V_O + N near the interface of a-HfO2 on a-InGaZn4O7, depth in a-HfO2 = 1.0 Å, relative to interface 1 / HISS (remark: one site in one model; the defect moves or rebonds away from this site; a lower structure may be missing; a nearby site is lower; a lower state of another sort isn't counted; includes a wider rearrangement of the stack; not checked against measurements) / E_bind of N (isolated-atom reference, positive = stable against loss of the atom), E_F at the amorphous InGaZn4O7 VBM: 3.17 eV / detachment energy of nitrogen as a free atom when the Fermi level lies at midgap of amorphous InGaZn4O7: 1.47 eV
amorphous In-Ga oxide (In:Ga = 1:1), O atom (bonded to 2 In and 1 Ga; 3.68 Å from the defect) at interstitial H (charge +1; as a hydroxyl; nearest metals Ga at 2.4 Å, In at 2.7 Å, Ga at 2.8 Å, In at 2.9 Å and In at 3.1 Å) / HSE06 on r2SCAN geometries (remark: such values missed their lab check; a learned potential made the glass; includes a lasting rearrangement of the glass) / ¹⁷O C_Q: 6.25 MHz
fifth intermediate in the aqueous cleavage of the Si-N bond of Si(NH2)F2-NH2 (a cluster model of silicon nitride) by F⁻, 3 further explicit waters, etchant at 1 mol/L, associative path; at this point: adduct / ωB97M-V/SMD//B3LYP-D4 / Si-N WBO (bond to leaving group): 0.46 / intrinsic atomic orbital (IAO) charge on the Si center: 1.92 e / IAO partial charge of the leaving nitrogen atom: -0.79 e / new-bond Si–O Wiberg index: 0.58
the gas-phase dissociative electron attachment e⁻ + GeMe2(OH)2 → GeMe2(OH) + OH⁻ / ωB97M-V//ωB97X-D3(BJ) (remark: not checked against measurements) / minimum energy thermochemically required for the reaction at 0 K: 2.88 eV
the reaction CHCCHCHCO* → CCHCHCO* + CH* on Mo(110) / r2SCAN+rVV10//rev-vdW-DF2 (remark: the same calculation in rev-vdW-DF2 missed its lab check) / energy barrier for the surface reaction from the adsorbed initial state: 0.79 eV
Y(NH2)2⁻ + NH2 channel of dissociative attachment to Y(NH2)3 in the gas phase / B2GP-PLYP-D3(BJ)//ωB97X-D3(BJ) (remark: not checked against measurements) / minimum energy thermochemically required for the reaction at 0 K: 3.38 eV
gas-phase dissociative ionization e⁻ + AlCl2(Me-amd) → AlCl2 + Me-amd⁺ (rearranged) + 2 e⁻, Me-amd: N,N'-dimethylacetamidinato / PBE0-D3(BJ)//ωB97X-D3(BJ) (remark: not checked against measurements) / minimum energy thermochemically required for the reaction at 0 K: 13.35 eV
RuCp2 adsorbate on the bare Ir(111) surface, adsorbed without dissociation, 0.98/nm² / r2SCAN+rVV10 (remark: partly dissociated, with a bond stretched by over 18%; at best metastable, as a reacted form is lower in r2SCAN+rVV10) / net Bader charge of the adsorbate: -0.05 e / change in work function on adsorption (ΔΦ): -1.77 eV